DFT results

DFT-PBEsol run on B11 TiAg in P4/nmm, manganese-for-titanium substitution (Mn_Ti), 1 in 16 finished: substitution energy = 1.0 eV
DFT-PBEsol run on tetragonal Ti3NbCo4 in P4/mmm finished: density of states within about 0.4 eV of the Fermi level = 1.119 states/eV per atom